HSE06-D3(BJ)//r2SCAN+rVV10 predicts that the reaction Si2H6(g) → SiH3* + SiH3* (dissociative adsorption; SiH3 goes to the Si adatom and SiH3 to the Si rest atom) at an adatom and the nearest rest atom (bare Si and bare Si) on clean (111) surface of silicon in its 2×2 adatom reconstruction (cell cross-section 1.54 nm² parallel to the surface) (remark: not checked against measurements) has an adsorption energy before reaction (negative if bound) of -0.54 eV and a reaction energy (from the separated reactants to the product) of -2.44 eV.

ωB97M-V//r2SCAN+rVV10 predicts that the reaction O-H* + SiMe3(OEt) → O-SiMe2(OEt)* + CH4 (first ligand exchange) on amorphous SiO2 with 4.1 OH/nm² (cell cross-section 1.45 nm² parallel to the surface) (remark: not checked against measurements; one patch of a glass that a learned potential made) has an adsorption energy before reaction (negative if bound) of -1.10 eV, a reaction energy (from the separated reactants to the separated products) of -1.72 eV, a reaction energy (from the separated reactants to the separated products, at the best site found) of -2.19 eV, a reaction energy (from the separated reactants to the adsorbed products, before desorption) of -1.86 eV and a desorption energy of the gaseous product of 0.14 eV.